Formula	Symmetry	Case	Method	Remark	Density of states N(E) averaged over approximately EF ± 0.4 eV [states/eV per atom]
NbMo	R-3m	-	rev-vdW-DF2	-	0.651
δ-MoN	P63mc	+2% biaxial strain in the (0001) plane	PBE+rVV10L	doubtful: the average over energy may be far from the value at the Fermi level itself, and can even change the other way	0.395
Co3NiSi8	No. 166	at 4 GPa	PBEsol	-	0.265
Ti6ZrN7	No. 166	at 20 GPa	PBE	-	0.384